1. bilayer of GaSe-type In2SSe (S-In-In-Se from the bottom) on InSe in AbbA AbbA stacking, stacking listed bottom to top, anions in uppercase, layers strained to a common in-plane lattice constant: HSE06-D3(BJ) on r²SCAN+rVV10 geometries (remark: not checked against measurements; sensitive to the layer spacing, which this method didn't relax) energy relative to AbbA BccB stacking 135.84 meV per unit cell
2. a parallel bilayer of InSe midway between AbbA BccB and AbbA CaaC stacking, at +4% biaxial strain, sites lettered from the bottom, anions in capitals: rev-vdW-DF2 (remark: not checked against measurements; sensitive to the choice of valence shells) energy relative to AbbA BccB stacking 26.36 meV per unit cell, interlayer spacing between the facing atomic planes 3.080 Å